Computed values

At the ωB97M-V//ωB97X-D3(BJ) level, the gas-phase dissociation Ta(NtBu)(NEtMe)⁻ → Ta(NtBu)⁻ + NEtMe (remark: not checked against measurements) shows a dissociation energy at 0 K of 3.95 eV.

At the r2SCAN+rVV10//rev-vdW-DF2 level, the reaction HCO* → CH* + O* on Si-terminated MnP-type RhSi(011) (axes b < a < c) (remark: the same calculation in rev-vdW-DF2 missed its lab check) shows an activation barrier from the adsorbed reactant of 1.25 eV.